r²SCAN gives the (21-30) surface of covellite CuS (P63/mmc) a work function φ of 5.35 eV.
GGA-PBEsol gives the (1 5 0) face of Hf3RhO (hafnium rhodium oxide) (Cmcm) a work function φ of 3.82 eV.
r²SCAN gives the (2 0 1) face of Zr5Mo intermetallic (C2/m) a work function φ of 3.43 eV.
r²SCAN predicts that the (1 1 0) face of LiAuAl2 intermetallic (Fm-3m) has a work function φ of 3.36 eV.
r²SCAN predicts that A15 Mo3Ge(2 2 1) has a work function φ of 4.18 eV.
r²SCAN predicts that the (115) surface of Pd2Cu11Zn7 (P4/mmm) has a work function φ of 4.79 eV.
r²SCAN gives the (110) surface of cubic perovskite SrNbO3 (Pm-3m) a work function φ of 2.86 eV.
r²SCAN predicts that the (130) surface of LaWB4 (Cmmm) has a work function φ of 3.78 eV.
GGA-PBEsol predicts that the (1 1 1) face of Bi3Rh3O11 (bismuth rhodium oxide) (Pn-3) has a work function φ of 5.12 eV.
r2SCAN+rVV10 predicts that the (0 0 1) face of CaHf3S6 (calcium hafnium sulfide) (C2/m) has a work function φ of 1.97 eV.
r²SCAN gives the (1 1 0) face of MnCo3 intermetallic (P4/mmm) a work function φ of 4.79 eV.
GGA-PBEsol predicts that the (1 1 2) face of TiPt4Zn2Al intermetallic (P4/mmm) has a work function φ of 4.79 eV.